Calculated properties

1. Lu3LaSe4F4 [#44]: rev-vdW-DF2 (remark: doubtful: it includes the strain energy of another functional's geometry) mixing enthalpy with respect to Cmcm LuSeF and Cmcm LaSeF 33.45 meV per atom